DFT results

| compound | symmetry | system | theory | remark | result |
|---|---|---|---|---|---|
| trigonal SSnTe | P3m1 | 2D slab, layer number N = 1 | r2SCAN+D3(BJ) | - | D(E) averaged from about 0.2 eV below to about 0.2 eV above E_F 0.298 states/eV per atom |
| face-centered cubic Co | - | (111) facet, slab thickness = 6.1 Å | GGA-PBEsol | - | D(E) averaged from about 0.2 eV below to about 0.2 eV above E_F 1.328 states/eV per atom; spin polarisation in the vicinity of the Fermi level -78.09 %; highest spin magnetic moment among all atomic sites 1.698 μ_B |
| B2 AlNi | - | - | GGA-PBE | - | D(E) averaged from about 0.2 eV below to about 0.2 eV above E_F 0.426 states/eV per atom; Fermi-surface average of v_F 6.890 10⁵ m/s |
| orthorhombic O4RuV | Cmmm | (100) facet, slab thickness = 6.5 Å | GGA-PBEsol | - | D(E) averaged from about 0.2 eV below to about 0.2 eV above E_F 0.471 states/eV per atom |
| tetragonal LaRhSi3 | I4mm | (100) facet, slab thickness = 12.7 Å | rVV10 | - | D(E) averaged from about 0.2 eV below to about 0.2 eV above E_F 0.374 states/eV per atom |
| orthorhombic SiTi | Cmmm | (010) facet, slab thickness = 10.3 Å | PBE+rVV10L | - | D(E) averaged from about 0.2 eV below to about 0.2 eV above E_F 0.715 states/eV per atom |
| In2CO | P-6m2 | (11-20) surface, 7.7 Å film | GGA-PBEsol | doubtful | D(E) averaged from about 0.2 eV below to about 0.2 eV above E_F 0.047 states/eV per atom |
| BaAl4 | I4/mmm | (100) surface, 11.3 Å film | r²SCAN | doubtful | D(E) averaged from about 0.2 eV below to about 0.2 eV above E_F 0.389 states/eV per atom |